[DFT (PBE)] PbNiF8 (P-1), spin polarisation off: heat of formation = -1.6 eV atom⁻¹